## hexagonal lanthanum oxide in P-3m1, Pd_La
r2SCAN with HSE06 band edges results
remark: further charges may be stable
luminescence band width at 300 K for capture of a hole by the defect with charge -3: 0.59 eV

## HfOS in P213, S on O's site
r2SCAN with HSE06 band edges results
remark: further charges may be stable
photoluminescence linewidth at 300 K for recombination of a conduction-band electron with the defect in charge state +1: 0.37 eV

## PbTiO3 in C2/c, Ti on Pb's site
r2SCAN with HSE06 band edges results
luminescence band width at 300 K for capture of a hole by the defect with charge +1: 0.65 eV

## cubic hafnium pyrovanadate in Pa-3, Vac_O, site 24d at 0.06 0.7 0.41
r2SCAN with HSE06 band edges results
remark: further charges may be stable
luminescence band width at 300 K for capture of a hole by the defect with charge +1: 0.61 eV

## Mg5Se4S in Immm, N on S's site
r2SCAN with HSE06 band edges results
remark: further charges may be stable
photoluminescence linewidth at 300 K for recombination of a conduction-band electron with the defect in charge state 0: 0.53 eV

## 4H-silicon carbide, Ti_i
DD-RSH-CAM results
luminescence band width at 300 K for capture of a hole by the defect with charge +1: 0.42 eV

## tungsten sulfoselenide in P-6m2, F_S
r2SCAN+rVV10 with HSE06 band edges results
photoluminescence linewidth at 300 K for recombination of a conduction-band electron with the defect in charge state +1: 0.36 eV

## CuScS2 in P3m1, interstitial Sc
r2SCAN with HSE06 band edges results
remark: further charges may be stable
luminescence band width at 300 K for capture of a hole by the defect with charge +2: 0.30 eV

## Cu2CdSiSe3S in Cm, vanadium replacing copper
r2SCAN with HSE06 band edges results
photoluminescence linewidth at 300 K for recombination of a conduction-band electron with the defect in charge state +2: 0.27 eV

## Zn2TaN3 in Cmc21, W on Ta's site
r2SCAN with HSE06 band edges results
luminescence band width at 300 K for capture of a hole by the defect with charge 0: 0.51 eV

## Cs2NaErCl6 in Fm-3m, V_Cs
r2SCAN+rVV10 with HSE06 band edges results
remark: further charges may be stable
photoluminescence linewidth at 300 K for recombination of a conduction-band electron with the defect in charge state 0: 0.77 eV

## YAgTe2 in P-42_1m, F_Te
r2SCAN+rVV10 with HSE06 band edges results
remark: further charges may be stable
luminescence band width at 300 K for capture of a hole by the defect with charge -1: 0.34 eV

## BaCa2MgSi2O8 in P-3, Ba vacancy
r2SCAN with HSE06 band edges results
remark: further charges may be stable
photoluminescence linewidth at 300 K for recombination of a conduction-band electron with the defect in charge state -1: 0.81 eV

## K2GeSe3 in P-1, V_Se, site 2i at 0.37 0.81 0.92
r2SCAN+rVV10 with HSE06 band edges results
remark: further charges may be stable
photoluminescence linewidth at 300 K for recombination of a conduction-band electron with the defect in charge state +1: 0.48 eV

## Sr3WO6 in R-3, interstitial O
r2SCAN with HSE06 band edges results
luminescence band width at 300 K for capture of a hole by the defect with charge -2: 0.60 eV

## SrBiO2Br in Cmcm, V_Sr
r2SCAN with HSE06 band edges results
photoluminescence linewidth at 300 K for recombination of a conduction-band electron with the defect in charge state -1: 0.72 eV